Computed values

r²SCAN+rVV10 gives EtOH adsorbed on GaN(0001), with OH on three in four of the top Ga atoms and H2O on the rest (coverage 0.95 per nm², intact) (remark: the slab has an unscreened polarization field; the surface is metastable, as it has a lower form) a shortest H-bond distance r(H···O), surface-donated of 1.41 Å, a maximum change in O–H bond length upon adsorption of 0.038 Å and a maximum change in C–O bond length upon adsorption of 0.013 Å.
PBE0-D3(BJ)//ωB97X-D3(BJ) gives the gas-phase dissociative electron attachment e⁻ + Co(NH2)(chd) → Co(chd) + NH2⁻ (chd: 1,3-cyclohexadiene) (remark: not checked against measurements; a ground state's spin is unsure) a reaction threshold energy from thermochemistry at 0 K of 2.88 eV.
DFT-r2SCAN predicts that the half-displacement state of (0001)-plane slip along 1/3[1-100] in random hcp Ru₀.₉₁₇W₀.₀₈₃ (without segregation) (remark: not checked against measurements) has a generalized stacking fault energy of 921 mJ/m².
LAK on r²SCAN geometries gives an O atom (bonded to 3 Ga; 3.16 Å from the defect) at an O vacancy holding one H (charge -1; as H on metal; the missing O was bonded to 3 Ga; nearest metals Ga at 1.6 Å, In at 1.8 Å, Ga at 2.1 Å, Ga at 3.1 Å and Ga at 3.4 Å) in amorphous In-Ga-O with In:Ga = 1:5 (remark: such values missed their lab check; a learned potential made the glass; metals trap two of the electrons, and in HSE06 such forms are almost never as stable as charge +1) a ¹⁷O quadrupole coupling C_Q (eQV_zz/h) of 4.82 MHz.
rev-vdW-DF2 gives the reaction SiClF2* → SiClF* + F* on Si-terminated NiSi2(111) (remark: not checked against measurements) a reaction energy at infinite separation of the adsorbed species of 0.26 eV.
r²SCAN+rVV10 gives rearranged OH-terminated amorphous InGaZnO₄ with 3.4 OH/nm² replaced by Br (1.16 nm² cell) (remark: a rebuilt layer, which a real surface needn't reach; one patch of a glass that a learned potential made) a nbb,broken per simulation cell of 4.
DD-r²SCAN gives Ru replacing In in bixbyite indium sesquioxide (space group Ia-3, #206) (in its lowest form at each charge) (remark: the supercell may bias an open shell's anisotropy; a doubtful electronic state; not checked against measurements) a lowest principal elastic dipole moment at charge 0 (positive sign: defect expands the lattice) of -6.7 eV, an intermediate principal elastic dipole component, charge 0 (sign convention: positive = expansive) of -5.5 eV and a largest principal value of the elastic dipole tensor in charge state 0 (positive for lattice expansion) of -5.5 eV.
HSE06 on r²SCAN+rVV10 geometries gives the V_Al–O_N complex at the 180° (11-20) domain wall in wurtzite AlN (the armchair inversion boundary, charge -2, defect at (0.333, 0.667, 0) and (-0.333, 0.333, 0) of the non-polar parent's cell, one defect per 107 Å² of wall, wall moving held flat) (remark: not checked against measurements) a ΔE‡ for motion of the undefected domain wall, same area of wall of 2.017 eV.
RPBE//rev-vdW-DF2 predicts that Ru(cyclo[CCHCHCHCH]) adsorbed on Ru(0001) precovered with 3.9 N per nm² (1.02 nm² cell) (remark: the same calculation in rev-vdW-DF2 missed its lab check on clean surfaces; the layer rearranges into a higher form than its reference, and a lower one may exist; the search may have missed a lower arrangement of the layer) has a reaction energy of formation from solid ruthenium, gaseous CH₄ and gaseous H₂ of 7.51 eV.
rev-vdW-DF2 predicts that chromium atom replacing platinum in a free-standing 1T-PtSe₂ monolayer (remark: its spin or shape changed in this method; such values missed their lab check) has a transition level ε(+/0) measured from the VBM of -0.14 eV, a transition level ε(+/0) measured down from the CBM of 1.44 eV and a vacuum-aligned ε(+1/0) of -6.00 eV.
HSE06-D3(BJ)//r²SCAN+rVV10 gives the etch step (*O)3HfF + H2O(g) → (*O)2HfF(OH)···*OH (H2O adding across the Hf-O back bond; Hf in place of the reacting Si atom) on α-cristobalite SiO2(101) with 4.9 single silanols per nm² (1.63 nm² cell) a computed E_gap (thin slab, incl. surface states, before reaction) of 7.67 eV, a highest occupied level of the slab relative to the vacuum level before reaction of -9.11 eV, a lowest unoccupied level of the slab relative to the vacuum level before reaction of -1.45 eV, a computed thin-slab bandgap (transition state, surface states included) of 7.63 eV and a computed thin-slab energy gap with the products still on the surface, taking surface states into account of 7.62 eV.
DFT-r2SCAN predicts that an O atom (bonded to 2 In and 1 Ga; to 3 In and 1 Ga without the defect; 2.07 Å from the defect) at an O vacancy (charge +2; the missing O was bonded to 4 In; nearest metals In at 2.1 Å, In at 2.2 Å, In at 2.5 Å, In at 2.7 Å and Ga at 3.7 Å) in amorphous In-Ga oxide (In:Ga = 1:1) (remark: such values missed their lab check; a learned potential made the glass) has a ¹⁷O quadrupole coupling C_Q (eQV_zz/h) of 4.83 MHz and a η (EFG) of 0.26.
B2GP-PLYP-D3(BJ)//ωB97X-D3(BJ) gives the loss of CO from InH₃(CO) to give InH₃ in the gas phase (remark: not checked against measurements) a BDE(0 K) of 0.25 eV.
r²SCAN on HSE06 geometries gives Cu replacing Zn complexed with a vacancy on the Zn sublattice in B4 zinc(II) oxide (charge +1, spin 2, about C1 symmetry, nucleus: O with 1 Cu at 1.94 Å and 3 Zn at 1.94 to 2.01 Å, 1.94 Å from the atom with the most spin) (remark: the ground state is unsure; sensitive to the k-mesh) a ¹⁷O nuclear quadrupole coupling e²Qq/h of 1.08 MHz and a spin density integrated over the atom's Voronoi cell of 0.103 electrons.
ωB97M-V/SMD//B3LYP-D4 with no outer waters gives the aqueous equilibrium [Ta(O2)(OH)4(H2O)]⁻ + H2O2 ⇌ [Ta(O2)2(OH)2(H2O)]⁻ + 2 H2O (ligand, in any protonation state: peroxide) (remark: not checked against measurements, and ωB97M-V/SMD's mean absolute error on binding constants is 8.1 log units) a log_10 K (25 °C) of 5.9 and a ΔrG° at 25 °C of -33.5 kJ mol⁻¹.
LAK on r²SCAN geometries predicts that an In atom (neighbours O at 2.14, 2.15, 2.17, 2.17 and 2.41 Å; nearest metal Ga at 3.15 Å; 2.27 Å from the defect) at an O vacancy (charge +1; the missing O was bonded to 3 In and 1 Zn; nearest metals In at 2.1 Å, Zn at 2.2 Å, In at 2.3 Å, In at 2.5 Å and Ga at 3.3 Å) in In-Ga-Zn oxide (amorphous, 2:1:1 metal atomic ratio) (remark: a learned potential made the glass; it may ionize in a larger cell; this form is never the stable one in HSE06) has an integrated s spin density within the atom's PAW sphere of 0.043 electrons, a p-orbital spin population in the atom's PAW sphere of 0.020 electrons and a d-projected spin population within the atomic PAW sphere of 0.003 electrons.